We ran HSEsol on Ge5S4Te in C2/m, #12 (remark: doubtful: the gap is so narrow that the bands may be inverted) and found that its conduction-band effective mass is 0.08 m_e. We ran r²SCAN on Mo7Cu in P4/mmm, #123 (constrained to the Mo7Ag lattice) and found that its mean nearest-neighbour (NN) spacing is 2.734 angstrom and its mean bond length between the Cu site and its 14 nearest neighbours is 2.929 angstrom. When Pt2CuAl in Pmmm is calculated with GAM (remark: doubtful), the avg. Fermi velocity vF is 8.337 10⁵ m/s. We ran GGA-PBEsol on Ca2Au3Ga in Pmm2, #25 and found that its bulk modulus is 63 GPa. When RbPt2Se3 in R-3m, #166 is calculated with LDA, the enthalpy of formation is -0.6 eV/atom. We ran r²SCAN on Cs4BaSr3As2Sb2 in Fmm2, #42 and found that its enthalpy of formation is -1.0 eV/atom. When MgZn4S3Te2 in I-4m2 is calculated with r²SCAN (remark: without LO-TO splitting), the highest optical phonon frequency at Γ is 340 cm^-1. When GeTiO4 in P21/c (on the lattice of GeSiO4) is calculated with GGA-PBEsol, the calculated smallest valence-to-conduction band gap at the same k-point is 2.114 eV. When CsLiAuBi in Ama2, #40 is calculated with r²SCAN, the enthalpy of formation is -0.4 eV/atom. When BaSrMg4As4 in C2/m, #12 is calculated with r²SCAN, the mass density is 3.967 g/cm³, the mean nearest-neighbour (NN) spacing is 2.799 angstrom, the cell parameter a is 17.03 angstrom, the lattice constant b is 4.450 angstrom, the cell length c is 7.701 angstrom and the angle between the a and c axes of the conventional cell is 116.9 degrees. When PS2 in C2, #5 is calculated with optPBE-vdW, the calculated smallest valence-to-conduction band gap at the same k-point is 2.107 eV. We ran r²SCAN on Be3ZnS2Se2 in R3m, #160 and found that its enthalpy of formation is -1.0 eV/atom. When Cs2KRbCa4Sb4 in I4mm, #107 (-1% axial strain in the [100] direction) is calculated with LDA, the strain energy Es is 0.416 meV/atom and the stress along the uniaxial loading direction (positive for tension) is -0.341 GPa. When Hf4Al2CF in P-3m1, #164 (constrained to the Hf4Al2CN lattice) is calculated with WC, the near-Fermi-level density of states (DOS, window half-width ≈ 0.2 eV) is 0.385 states/eV per atom. When CuAuTe2 in P3m1 is calculated with GGA-PBEsol (remark: without LO-TO splitting), the highest optical phonon frequency at Γ is 190 cm^-1. We ran r²SCAN on InGaSb2 in P-4m2, #115 (sheared by +3.6% between the [110] and [001] axes) and found that its minimum optical phonon frequency ω_min at the Γ point (imaginary modes negative) is 37.99 cm^-1. We ran GGA-PBEsol on Sr3La4O9 in R32, #155 and found that its conduction-band effective mass is 0.50 m_e. When LiAgGa2S4 in I-42m, #121 ((001)-plane biaxial strain: +2.4%, cell clamped out of plane) is calculated with SCAN, the calculated smallest valence-to-conduction band gap at the same k-point is 1.604 eV. When SrSe in R3m, #160 is calculated with HSE, the mass density is 4.452 g/cm³, the mean nearest-neighbour (NN) spacing is 3.129 angstrom, the cell parameter a is 4.347 angstrom, the cell length c is 22.78 angstrom and the mean bond length between the Se site and its 6 nearest neighbours is 3.147 angstrom. When SrSe (phase not stated) is measured, the density is 4.54 g/cm³ (cubic). We ran BEEF-vdW on CuAuZnSnSe4 in I-4 and found that its V/N is 26 A^3/atom. We ran r²SCAN on 2H-Si ((10-10) biaxial strain, ε = +3%) and found that its cell length c is 6.525 angstrom, its mass density is 2.212 g/cm³, its mean nearest-neighbour (NN) spacing is 2.361 angstrom, its shortest Si nearest-neighbour distance is 2.361 angstrom, its largest Si–ligand distance in the first coordination shell is 2.428 angstrom and its strain along the (10-10) plane normal is -1.199 %. In experiments on unstrained Si (diamond, Fd-3m), the density is 2.3296 g/cm³ (298 K, X-ray density). In experiments on unstrained Si (δ, hP4, P63/mmc), a = 3.8, c = 6.28 Å (metastable, decompressed from β-Si). We ran HSE on Y2Ni2Ga in Immm (-0.75% biaxial strain in the (001) plane) and found that its calculated energy gap is 0.0 eV. When HfNb3Ti2N6 in P3m1, #156 (constrained to the HfNb3V2N6 lattice) is calculated with HSE, the near-Fermi-level density of states (DOS, window half-width ≈ 0.4 eV) is 0.242 states/eV per atom. When La6Zn4AlGa in I4/mmm, #139 is calculated with r2SCAN+SOC, the V/N is 27 A^3/atom.